| Crystal | Space group | System | Theory | Remark | Result |
|---|---|---|---|---|---|
| zircon-type hafnium silicate | - | vanadium substituting for Hf, charge 0, spin 1/2, about D2d symmetry, nucleus: O with 1 Si at 1.63 Å and 2 Hf at 2.12 to 2.26 Å, 4.33 Å from the atom with the most spin, mean of 8 alike | r2SCAN on HSE06 geometries | the sign means little, as η is near 1 | ¹⁷O quadrupole coupling constant -2.71 MHz |
| monoclinic hafnium oxide | P2₁/c, monoclinic | C–Mg defect pair (C(O)–Mg(Hf)), charge 0, spin 1, on the O site with 3 Hf at a mean 2.08 Å, about C1 symmetry, nucleus: O with 3 Hf at 2.13 to 2.18 Å and 1 Mg at 2.29 Å, 2.68 Å from the atom with the most spin | r2SCAN on HSE06 geometries | the ground state is unsure | ¹⁷O quadrupole coupling constant 0.90 MHz; site spin magnetisation (Voronoi-cell integration) 0.043 electrons |
| sapphire (alumina) | - | Se substituting for O, charge +1, spin 1/2, about C2 symmetry, nucleus: O with 4 Al at 1.89 to 2.05 Å, 2.72 Å from the atom with the most spin, mean of 2 alike | r2SCAN on HSE06 geometries | this charge is never the stable one | ¹⁷O quadrupole coupling constant 1.96 MHz; site spin magnetisation (Voronoi-cell integration) 0.086 electrons |
| monoclinic ZrO2 | P21/c | Ga on Zr's site, charge +2, spin 3/2, about C1 symmetry, nucleus: O with 2 Zr at 2.05 to 2.11 Å and 1 O at 2.30 Å, 3.07 Å from the atom with the most spin | r2SCAN on HSE06 geometries | a lower, rearranged state exists | ¹⁷O quadrupole coupling constant -10.2 MHz; site spin magnetisation (Voronoi-cell integration) 0.593 electrons |
| HZO | Pc, monoclinic | Pt substituting for Hf, polar orthorhombic phase, Hf and Zr in alternate (001) planes, charge -1, spin 1/2, about C1 symmetry, nucleus: O with 2 Zr at 2.06 to 2.16 Å and 1 Hf at 2.10 Å, 2.63 Å from the atom with the most spin | r2SCAN on HSE06 geometries | - | ¹⁷O quadrupole coupling constant -1.55 MHz; site spin magnetisation (Voronoi-cell integration) 0.050 electrons |
| monoclinic gallium oxide | - | Li–N defect pair (Li(Ga)–N(O)), charge +2, spin 1/2, on the Ga site with 4 O at a mean 1.84 Å and the O site with 3 Ga at a mean 1.87 Å, about C1 symmetry, nucleus: O with 1 N at 1.33 Å and 2 Ga at 2.17 to 2.22 Å, 1.33 Å from the atom with the most spin | r2SCAN on HSE06 geometries | - | ¹⁷O quadrupole coupling constant -12.8 MHz; site spin magnetisation (Voronoi-cell integration) 0.177 electrons |
| MgO | Fm-3m | Mn on Mg's site, charge +1, spin 2, about D4h symmetry, nucleus: O with 5 Mg at 2.08 to 2.10 Å and 1 Mn at 2.16 Å, 2.16 Å from the atom with the most spin, mean of 2 alike | r2SCAN on HSE06 geometries | - | ¹⁷O quadrupole coupling constant -0.60 MHz; site spin magnetisation (Voronoi-cell integration) 0.090 electrons |